Calculations on an O atom (bonded to 1 In, 1 Ga and 2 Zn; to 1 In, 1 Ga and 1 Zn without the defect; 3.78 Å from the defect) at an O vacancy (charge +2; the missing O was bonded to 1 Ga and 2 Zn; nearest metals Zn at 1.9 Å, Ga at 2.1 Å, Zn at 2.6 Å, Zn at 2.8 Å and Zn at 3.3 Å) in InGaZnO4 with an amorphous structure with r2SCAN (remark: not checked against measurements; a learned potential made the glass; without the cell's charged background, about 0.2 eV higher per unit of positive charge; with the core hole its sign may differ) yield a ΔEB(O 1s, initial state) with respect to the pristine-film O average of 0.29 eV and an initial-state O 1s core-level binding energy shift relative to the same atom in the defect-free structure of 0.48 eV.